First-principles data

- VO2 (vanadium(IV) oxide) in Pca21, no. 29, bands: r2scan, kelvin: 600: r2SCAN+DMFT on the frontier bands at 600 K instantaneous local magnetic moment along one axis from DMFT on the frontier bands 1.01 μ_B
- Br6Cl3Cs3Sb2 in P-3m1, no. 164: G₀W₀@r2SCAN computed difference between the direct and fundamental G0W0 band gaps without excitonic effects 0.00 eV
- Mg2MnN4W in P3m1, no. 156: DFT-r2SCAN net magnetization 0.0 μB/atom
- InReS3 in P-31m, no. 162: r2SCAN+rVV10 density 6.45 g/cm³, signed distance to the hull of all other phases (positive above) 221 meV atom⁻¹, cohesion energy 4.44 eV/atom, N(E_F) 0.36 per eV per atom
- Ti3MnC in P4/nmm: DFT-r2SCAN net magnetization 0.0 μB/atom
- CoGeS4 in P-1, no. 2: r2SCAN+rVV10 volume 21 Å^3/atom
- TiVI6 in P42/m: r2SCAN+U+rVV10 maximum on-site magnetic moment 2.55 μ_B, saturation magnetization 0.00 T, energy gain of the FM state over the most stable alternative spin configuration -11 meV per magnetic atom
- GaLi2Mn2Te5 in Cc, no. 9: DFT-r2SCAN incompressibility 30 GPa
- Al5Mn2 in P63/mmc, no. 194, (10-10) face: DFT-r2SCAN electron work function 4.3 eV
- FeMo2Ti in F-43m, no. 216: DFT-r2SCAN maximum on-site magnetic moment 2.11 μ_B, saturation magnetization 0.00 T, magnitude of the spin polarisation P at the Fermi energy 0.00 %, energy gain of the FM state over the most stable alternative spin configuration -4 meV per magnetic atom
- Mg3Mn3Ni2O8 in C222, no. 21: r2SCAN+U E_form -2.2 eV/atom
- FeRuP3 in C2221: r2SCAN+rVV10 volume 14 Å^3/atom
- O6Re2Ru in Pbcn, no. 60: DFT-r2SCAN density 10.17 g/cm³, signed distance to the hull of all other phases (positive above) 83 meV atom⁻¹, cohesion energy 5.76 eV/atom, N(E_F) 0.34 per eV per atom
- InSc2 in P63/mmc, no. 194: derived from the RPA on formation and cohesion (on r2SCAN's orbitals) RPA-calculated compound formation energy ΔE_f per In -1.16 eV
- cubic dirubidium telluride: the RPA on the bulk modulus (on r2SCAN's orbitals) RPA bulk modulus 14 GPa
- NaY3Fe4Sn12 in Pm-3n, (100) surface: DFT-r2SCAN surface energy 0.7 J/m²